Within PBEsol at r2SCAN's lattice, a Sn–B defect pair (SnSi–BSi) in diamond cubic Si (charge -1, C3v symmetry, local vibrational mode: the highest of 2, 2-fold degenerate) is found to have a harmonic wavenumber (64-site cell, one k-point) of 658 cm-1.